First-principles data

According to PBEsol, rhombohedral Zr2IrCo3 (space group R-3m) has a formation energy per atom of -0.50 eV per atom.
At the PET-OMat-S (machine-learned potential) level, ZrNbMnFe (space group F-43m) shows a bulk modulus of 178 GPa.